Calculated properties

We ran DFT-r2SCAN on ZrMoN2 (P63/mmc) and found that its density is 8.20 g/cm³, its energy above competing phases is 343 meV/atom, its cohesive energy is 6.16 eV/atom and its states at Fermi level is 0.26 per eV per atom.
When NiPt3Si4 (P21/m) is calculated with DFT-PBEsol, the density is 11.09 g/cm³, the energy above competing phases is 4 meV/atom and the states at Fermi level is 0.26 per eV per atom.
We ran DFT-r2SCAN on Zr2HfMgN4 (P4_2/mmc) and found that its density is 7.93 g/cm³, its energy above competing phases is 1 meV/atom, its cohesive energy is 6.64 eV/atom and its states at Fermi level is 0.16 per eV per atom.
When Mn2GeSi4O12 (C2) is calculated with r²SCAN+U+rVV10, the density is 3.88 g/cm³ and the energy above competing phases is 47 meV/atom.
We ran DFT-PBEsol on SnSiO3 (P2/c) and found that its density is 4.40 g/cm³ and its energy above competing phases is 25 meV/atom.
When Pt6Ag2Sn8H (P-1) (no spin) is calculated with DFT-r2SCAN, the density is 11.43 g/cm³, the cohesive energy is 4.37 eV/atom and the states at Fermi level is 0.363 per eV per atom.
When GaMn4Se8 (F-43m) is calculated with r²SCAN+rVV10, the density is 5.42 g/cm³, the energy above competing phases is 22 meV/atom, the cohesive energy is 3.69 eV/atom and the states at Fermi level is 0.23 per eV per atom.
When Nb5ZnGa3 (P63/mcm) is calculated with DFT-r2SCAN, the density is 8.30 g/cm³, the energy above competing phases is 54 meV/atom, the cohesive energy is 5.04 eV/atom and the states at Fermi level is 0.49 per eV per atom.
When CrFe3Li4O8 (Pmma) is calculated with r²SCAN+U, the density is 4.32 g/cm³ and the energy above competing phases is 20 meV/atom.
We ran r²SCAN+U on MnKP3O9 (P-6c2) and found that its density is 2.81 g/cm³ and its energy above competing phases is -5 meV/atom.
When Ti2BaK2Cs6O9 (P-1) is calculated with DFT-r2SCAN, the density is 4.39 g/cm³ and the cohesive energy is 4.38 eV/atom.
We ran DFT-r2SCAN on Sn3Mg7BiLiO16 (P1) and found that its density is 5.08 g/cm³ and its energy above competing phases is 15 meV/atom.
When Ti3CN (P3_112) is calculated with DFT-r2SCAN, the density is 4.83 g/cm³, the energy above competing phases is -6 meV/atom, the cohesive energy is 6.61 eV/atom and the states at Fermi level is 0.36 per eV per atom.
We ran DFT-r2SCAN on Nb7Ni3O20 (P-1) and found that its density is 5.56 g/cm³, its energy above competing phases is 59 meV/atom, its cohesive energy is 6.39 eV/atom and its states at Fermi level is 0.19 per eV per atom.
When Pd3S2 (R32) is calculated with DFT-r2SCAN, the density is 7.41 g/cm³, the energy above competing phases is 114 meV/atom, the cohesive energy is 3.92 eV/atom and the states at Fermi level is 0.36 per eV per atom.
When Mo5Ti25N29 (P4/m) is calculated with DFT-r2SCAN, the density is 6.07 g/cm³, the energy above competing phases is 20 meV/atom, the cohesive energy is 6.52 eV/atom and the states at Fermi level is 0.40 per eV per atom.